We ran HSE06+D3(BJ) on Al3PAs2 (space group P3m1) (+2% biaxial strain in the (10-10) plane, other dimensions held) and found that its theoretical bandgap energy is 2.00 eV.
We ran DFT (r2SCAN) on TaNbMoC2 (space group R3m) (on the lattice of ZrNbMoC2) and found that its electronic DOS in a window of about ±0.2 eV centered on the Fermi energy is 0.560 states/eV per atom, its Drude plasma energy ħω_p averaged over directions is 5.555 eV, its in-plane Drude plasma frequency is 5.277 eV, its Drude plasma frequency for light polarized along c is 6.072 eV, its directionally averaged resistivity–mean free path product is 8.829 10⁻¹⁶ Ω m² and its resistivity–mean free path product in the basal plane is 9.611 10⁻¹⁶ Ω m².
As measured, unstrained SrS (NaCl structure, Fm-3m) has a smallest direct gap of 4.83 eV (2 K, at X). We ran DFT-PBEsol on NaCl-type SrS (+1.2% [111] uniaxial strain) and found that its theoretical smallest direct gap is 2.744 eV.
When B2 OsTi is calculated with AM05 (remark: doubtful), the average Fermi velocity is 6.890 10⁵ m/s.
We ran r2SCAN+rVV10 on ScSe (space group Fm-3m, no. 225) (keeping the LaSe lattice) and found that its electronic DOS in a window of about ±0.2 eV centered on the Fermi energy is 1.058 states/eV per atom and its average Fermi velocity is 4.158 10⁵ m/s.
When Li4I3Br (space group Pm-3m, no. 221) is calculated with DFT (LDA), the effective mass of electrons is 0.32 m_0.
As measured, SnAs (Fm-3m) has a = 5.725 Å (rock salt). We ran DFT-PBEsol on NaCl-type SnAs and found that its lattice parameter a is 5.712 Å, its calculated density is 6.901 g/cm^3 and its ⟨dNN⟩ is 2.856 Å.
We ran DFT-PBEsol on CsCl-type TlY (remark: without LO-TO splitting) and found that its top zone-centre optical mode is 102 cm^-1.